Computed values

* CdHgSSe [P3m1]: r2SCAN (remark: without LO-TO splitting) highest zone-center phonon frequency 255 cm-1
* potassium chromium disulfide [R-3m], -1.2% biaxial strain in the (0001) plane: SevenNet-0 (machine-learned potential) energy relative to the unstrained cell 2.053 meV/atom, mean in-plane stress, positive in tension -1.341 GPa